With r²SCAN, we obtain for LaO(O$_2$) [Cmcm] a ⟨q$_{Bader}$⟩(La) of 2.16 e and a ⟨q$_{Bader}$⟩(O) of -0.72 e.

With r²SCAN, we obtain for YPdAu [I4mm] a ⟨q$_{Bader}$⟩(Y) of 1.75 e, a ⟨q$_{Bader}$⟩(Pd) of -0.79 e and a ⟨q$_{Bader}$⟩(Au) of -0.96 e.